First-principles data

Calculations on CH3CH2O on the (110) surface of molybdenum precovered with 1.8 CH2CHCHCH2 species per nm² (surface cell area 1.12 nm²) with rev-vdW-DF2 (remark: the layer has a lower arrangement that the search missed) yield a shortest bond from adsorbate O to surface Mo of 2.15 Å, a C-H bond length within the adsorbate of 1.10 Å, a C-C bond length within the adsorbate of 1.51 Å and a C-O bond length within the adsorbate of 1.45 Å.